Simulation summary

When Ag3Sb(100) surface in Pmmn (d_slab = 7.2 Å) is calculated with DFT-PBEsol, the surface energy per unit area is 0.7 J/m^2.
When YFe4Al8 in I4/mmm is calculated with DFT-PBEsol, the DOS near E_F (about ±0.4 eV) is 0.572 states/eV per atom, the spin polarisation of the electronic states near the Fermi level is -27.43 % and the maximum local spin moment is 1.389 μ_B.
When vanadium substituting for W in NbWSSe3 in P3m1 (1 out of 4) is calculated with r2SCAN+D3(BJ), the cell parameter a is 3.354 Å, the cell length c is 12.69 Å, the mean dopant–neighbour distance over the 6 closest atoms is 2.496 Å and the relative change in volume per atom is -0.013 %.
We ran DFT (LDA) on a sheet of W4SeS7 (remark: doubtful) and found that its ionization energy is 6.0 eV.
When InAl2Sb3(11-20) surface in P3m1 (d_slab = 6.7 Å) is calculated with DFT-PBE, the electron affinity χ is 4.6 eV.
When Sr2CuO3 in Immm is calculated with optB86b-vdW, the DOS near E_F (about ±0.2 eV) is 0.117 states/eV per atom.
We ran hybrid DFT (HSE06) on ordered PbSe0.8Te0.2(110) surface in C2/m (d_slab = 8.2 Å) and found that its computed E_g (direct) is 1.440 eV.
We ran PBE+SOC on zinc-blende CdO(110) surface (d_slab = 9.0 Å) and found that its ionization energy is 5.4 eV.